First-principles data

4H-SiC/Y0.9La0.1O1.5 interface; dielectric-dependent PBE0 (remark: a learned potential made the glass); theoretical band-gap energy of the gate insulator 5.563 eV